Simulation summary

We ran optB88-vdW//rev-vdW-DF2 on Cu(iPr-amd) adsorbed on Cu(111) (iPr-amd: N,N'-diisopropylacetamidinate) (remark: the same calculation in rev-vdW-DF2 missed its lab check) and found that its adsorption energy, with more negative values meaning stronger binding is -3.12 eV and its formation energy referenced to solid Cu and gas-phase CH$_{4}$, NH$_{3}$ and H$_{2}$ is 6.34 eV. We ran r²SCAN+rVV10 on the reaction SiHCl* → SiCl* + H* (decomposition of an adsorbed fragment; the group's H moves to a surface Ge atom that is bonded to its site) bridging neighbouring atoms of two dimers in one row (Ge and Ge) on otherwise clean Si(001)-2×1, with its top layer of Ge (2.36 nm² cell) (remark: not checked against measurements; the initial surface has a lower form) and found that its reaction energy to the product at the most stable site found is -0.34 eV. When InGaZnO$_{4}$ (space group R3m) with 6.25% Zr substitution on the Ga sublattice (7.7×10²⁰ cm⁻³) (crystal with Ga and Zn in separate layers, periodic array of neutral dopants, at the undoped r2SCAN lattice, no spin-orbit coupling) is calculated with LAK on r²SCAN geometries (remark: not checked against measurements), the height of the Fermi level above the conduction band bottom for rigid-band doping of the pure crystal to the same free-electron density is 0.971 eV and the rigid-band density of states at the Fermi level of the undoped host at the same electron concentration is 1.5e+21 per eV per cm³. We ran B2GP-PLYP-D3(BJ)//ωB97X-D3(BJ) on the gas-phase ion-pair formation e⁻ + GeBrI2 → GeI2⁺ + Br⁻ + e⁻ (remark: not checked against measurements) and found that its 0 K thermochemical limit for the reaction is 7.31 eV. When initially bare diamond(100), with symmetric dimers (2×1), after adsorbing 11.9 F per nm² (1.01 nm² cell) is calculated with HSE06//r²SCAN+rVV10 (remark: r2SCAN+rVV10 missed its lab check on level shifts; r2SCAN+rVV10's magnetism here may be an artefact), the E$_{VBM}$ − E$_{vac}$ of the slab is -8.30 eV and the LUMO level of the slab relative to vacuum is -4.67 eV. When gaseous Ti(OMe)3 (name: trimethoxotitanium) is calculated with r²SCAN-D4//ωB97X-D3(BJ) (remark: not checked against measurements; more diffuse functions might bind the anion more), the adiabatic electron affinity (AEA) is -0.05 eV and the first VDE of the corresponding monoanion is 0.03 eV. When an O atom (neighbours Zn at 1.93 Å (which has 4 O), Zn at 1.95 Å (4 O), In at 2.09 Å (4 O); 2.31 Å from the defect) at an O vacancy (charge +1; the missing O was bonded to 1 In, 1 Ga and 2 Zn; nearest metals Zn at 1.9 Å, Ga at 2.0 Å, In at 2.5 Å, Zn at 2.9 Å and Ga at 3.7 Å) in a-InGaZnO$_{4}$ model prepared by cooling at 3 K/ps is calculated with HSE06 on r²SCAN geometries (remark: not checked against measurements; a learned potential made the glass; this form is never the stable one in HSE06), the ¹⁷O isotropic hfcc is -33.1 MHz, the ¹⁷O hyperfine tensor eigenvalue closest to zero is -22.8 MHz, the intermediate-magnitude principal component of the oxygen-17 hyperfine interaction is -23.1 MHz and the largest-magnitude ¹⁷O A-tensor principal component is -53.5 MHz. When a threefold-coordinated Ge atom with one dangling bond and three Ge neighbours, near the interface between GeO$_{2}$ and Ge(001) (model no. 2) (2.3 Å into the Ge from interface 1, total charge 0, reaction: Ge• + H2 → Ge-H + H) is calculated with RPBE + transition-state theory with a kT/h prefactor (remark: one path at one site in one model; the released atom ends up bonded, not free; not checked against measurements), the log10(k$_{forward}$ [s⁻¹]), ZPE included, at 125 °C is 1.1 and the log10(k$_{forward}$ [s⁻¹]), ZPE included, at 400 °C is 6.2. We ran binary-encounter-Bethe (BEB) theory on Hartree-Fock orbitals with an ωB97M-V threshold on gaseous SnH2Cl2 (name: dichlorodihydridotin) (remark: not checked against measurements) and found that its energy of the electron-impact ionisation cross-section maximum is 66 eV. When the gas-phase dissociative ionization e⁻ + SiEt(NMe2)2 → SiEt(NMe2)⁺ + NMe2 + 2 e⁻ is calculated with ωB97M-V//ωB97X-D3(BJ) (remark: not checked against measurements), the 0 K thermochemical limit for the reaction is 9.63 eV. We ran HSE06-D3(BJ)//r²SCAN+rVV10 on the etch step *Hf + *OH + HF(g) + NH3(g) → *Hf-F + H2O(g) + NH3(g) (HF turning OH into H2O, with NH3 as the proton's relay) on aminated monoclinic HfO2(001), with 3.8 bridging NH2 and 3.8 bridging OH per nm² (1.06 nm² cell) (remark: not checked against measurements; other bonds change too; the surface is metastable, as it has a lower form) and found that its energy of the separated products relative to the separated reactants is -0.25 eV, its final-state energy before desorption, relative to the separated reactants is -1.75 eV and its desorption energy (E$_{des}$) of both product molecules is 1.50 eV. When the (Sb$_{\mathrm{Si}}$ + Si$_{\mathrm{i}}$) complex in diamond cubic Si (charge 0, spin 1/2, about Cs symmetry, nucleus: Si with 4 Si at 2.32 to 2.37 Å, 5.08 Å from the atom with the most spin, mean of 2 alike) is calculated with DFT-HSE06 (remark: the isotropic part lacks core polarization), the ²⁹Si Fermi contact term is -43.1 MHz and the anisotropic part b of the silicon-29 hyperfine interaction (where A∥ = a + 2b) is -3.43 MHz. When wurtzite Zn0.67Mg0.33O with Sc on 4.17% of the cation sites and compensating vacancies on 2.08% of the cation sites (stress-free, one quasi-random Zn29Mg16Sc2O48 cell) is calculated with r²SCAN+rVV10 (remark: not checked against measurements), the ε$_{11}$^S (static, ⊥ c) is 7.25 and the ε$_{∥}$(0) for E ∥ c at fixed strain is 9.94. When the O atom (of those within 4 Å) whose 1s level changes most at an O vacancy holding two H (charge 0) in amorphous In-Ga oxide (In:Ga = 3:1) is calculated with DFT-r2SCAN (remark: such values missed their lab check; a learned potential made the glass), the average absolute ¹⁷O quadrupole coupling constant C_Q for 4 sites is 3.26 MHz, the smallest magnitude of C_Q = e²qQ/h for ¹⁷O among 4 sites is 2.22 MHz, the 4-site maximum of the magnitude of C_Q = eQV_zz/h for O-17 is 5.74 MHz and the 1σ width of the distribution of oxygen-17 quadrupolar coupling (C_Q) magnitudes over 4 sites is 1.67 MHz. When the band of the Zr-F stretch of F bonded to two Zr (mixed with the antisymmetric Zr-F stretch of F bonded to three Zr; skeletal bend at Zr bonded to five F and three O; 6 modes per cell) on fluorinated monoclinic ZrO2(-111), with 18.0 F per nm² (1.3 nm² cell) is calculated with r²SCAN+rVV10 (remark: such values missed their lab check in r2SCAN+rVV10; less sure, as it couples to atoms that were held), the harmonic vibrational frequency of the band's lowest mode is 530 cm-1, the highest harmonic normal-mode frequency within the band is 554 cm-1, the harmonic infrared absorption frequency for surface-normal polarisation is 545 cm-1 and the harmonic vibrational wavenumber for polarisation in the surface plane is 537 cm-1. When interstitial H near the interface of nitrided SiO2 on 4H-SiC(11-20) (3.8 Å into the 4H-SiC from interface 2, bonded to 1 C + 1 Si at charge +1, bonded to 3 Si at charge -1) is calculated with TASK (remark: one site in one model; the same calculation in HSE06 missed its lab check), the effective correlation energy U_eff at charge state 0 is -1.60 eV. We ran scalar-relativistic r²SCAN on the ruthenium–osmium neutral-atom pair in isolation (lowest electronic state found, positive if the Os end is positive) and found that its dipole moment at a separation of 1.5 Å is 0.07 D, its dipole moment at a separation of 1.6 Å is 0.26 D, its dipole moment at a separation of 1.8 Å is 0.18 D and its dipole moment at a separation of 2 Å is -0.49 D. When F at the Σ17 (530)[001] STGB in bcc Mo (one solute atom per 0.87 nm²) is calculated with DFT-r2SCAN (remark: not checked against measurements), the segregation energy to the free surface, referenced to a substitutional solute in bulk Mo, most favourable site on either fracture surface (negative favours segregation) is -5.65 eV. When the manganese–zinc neutral-atom pair in isolation (lowest electronic state found, relative to the separate atoms) is calculated with scalar-relativistic ωB97M-V (remark: not checked against measurements), the interaction energy ΔE$_{int}$ at 0.25 Å is 8031.9 eV, the interaction energy ΔE$_{int}$ at 0.3 Å is 5201.4 eV, the interaction energy ΔE$_{int}$ at 0.35 Å is 3560.0 eV, the interaction energy ΔE$_{int}$ at 0.4 Å is 2496.9 eV, the interaction energy ΔE$_{int}$ at 0.45 Å is 1716.5 eV and the interaction energy ΔE$_{int}$ at 0.5 Å is 1204.5 eV. We ran DD-r²SCAN on a Sb$_{\mathrm{N}}$ center in β-Si$_{3}$N$_{4}$ (on the N site with 3 Si neighbours at a mean 1.74 Å, net spin 1 μB at charge +3 and 0 μB at charge +2, in a metastable form at charge +2) (remark: it has rearranged away from the named sites) and found that its configuration coordinate displacement ΔQ for the +3/+2 transition is 2.00 amu^½ Å and its maximum atomic displacement between charge states +3 and +2 is 0.15 Å. We ran r²SCAN+rVV10 on Zn-Mo co-doped wurtzite AlN with 12.5% Zn and 4.17% Mo on the cation sites (stress-free, one quasi-random Al40Zn6Mo2N48 cell, lowest unconstrained path found for polarization reversal in 48 formula units) (remark: not checked against measurements) and found that its energy barrier for polarization reversal is 86.4 meV per formula unit. When the etch step *Ru + *Cl → RuCl(g) (the Ru is an adatom, and takes Cl from the terrace) on Ru(0001) with 1.0 Cl per nm² on its terrace (1.01 nm² cell) is calculated with RPBE//r²SCAN+rVV10 (remark: not checked against measurements; a structure isn't fully relaxed; its electronic state is in doubt; the open-shell product is less sure), the desorption energy of the product molecule is 4.15 eV. We ran r²SCAN+rVV10 on HfO$_{2}$:Sr (3.12 cat%) in the monoclinic P21/c phase with compensating V_O on 1.56% of sites (clamped to the polar phase's (111) plane at +1% biaxial strain, in its own lowest orientation, one quasi-random Hf31SrO63 cell) and found that its mean Bader net atomic charge on strontium is 1.58 e, its mean Bader net atomic charge on hafnium is 2.71 e and its mean Bader net atomic charge on oxygen is -1.36 e. When gaseous WMe (name: methyltungsten) is calculated with r²SCAN-D4//ωB97X-D3(BJ), the ΔE$_{elec}$ (quartet − sextet) is 0.63 eV.